{"compound": "SmPt2Ge2", "space_group": "P4/nmm", "method": "DFT-r2SCAN", "mean Bader basin volume (Sm) [Å³]": 18.4, "mean Bader basin volume (Pt) [Å³]": 22.5, "mean Bader basin volume (Ge) [Å³]": 15.1}
{"compound": "Sc6Ni5Pd", "space_group": "Cmmm", "method": "DFT-r2SCAN", "mean Bader basin volume (Sc) [Å³]": 10.9, "mean Bader basin volume (Ni) [Å³]": 20.5, "mean Bader basin volume (Pd) [Å³]": 24.1}
{"compound": "ZnMn4Se8", "space_group": "F-43m", "method": "DFT-r2SCAN", "mean Bader basin volume (Zn) [Å³]": 14.9, "mean Bader basin volume (Mn) [Å³]": 10.7, "mean Bader basin volume (Se) [Å³]": 28.3}
{"compound": "Ba4Pd", "space_group": "P2/m, no. 10", "method": "r2SCAN+rVV10", "mean Bader basin volume (Ba) [Å³]": 54.1, "mean Bader basin volume (Pd) [Å³]": 46.4}
{"compound": "Ca4Bi2Te", "space_group": "I-42d, no. 122", "method": "r2SCAN+rVV10", "mean Bader basin volume (Ca) [Å³]": 15.7, "mean Bader basin volume (Bi) [Å³]": 52.9, "mean Bader basin volume (Te) [Å³]": 49.3}
{"compound": "Li2Ag(CO3)2", "space_group": "P-1, no. 2", "method": "DFT-r2SCAN", "mean Bader basin volume (Li) [Å³]": 3.1, "mean Bader basin volume (Ag) [Å³]": 16.4, "mean Bader basin volume (C) [Å³]": 3.1, "mean Bader basin volume (O) [Å³]": 15.0}
{"compound": "TiSn", "space_group": "Pnma, no. 62", "method": "DFT-r2SCAN", "mean Bader basin volume (Ti) [Å³]": 12.8, "mean Bader basin volume (Sn) [Å³]": 27.5}
{"compound": "Ag2Co3(P2O7)2", "space_group": "P-1, no. 2", "method": "r2SCAN+U", "mean Bader basin volume (Ag) [Å³]": 17.7, "mean Bader basin volume (Co) [Å³]": 9.8, "mean Bader basin volume (P) [Å³]": 2.8, "mean Bader basin volume (O) [Å³]": 13.4}